According to HSE06, intermetallic Rb$_4$HgBi$_2$ [R-3m] has a calculated least direct gap of 0.98 eV, a calculated band gap with spin-orbit coupling of 0.49 eV and a calculated least direct gap with spin-orbit coupling of 0.49 eV. According to HSE06, Mg2RhIrO6 [R3] has a calculated least direct gap of 0.56 eV. According to HSE06, cesium gadolinium scandium sulfide (Cs$_2$GdScS$_4$) [P-3m1] has a calculated least direct gap of 2.87 eV. At the HSE06 level, CaLaAsTe [R3m] shows a calculated least direct gap of 1.94 eV, a calculated band gap with spin-orbit coupling of 1.06 eV and a calculated least direct gap with spin-orbit coupling of 1.85 eV.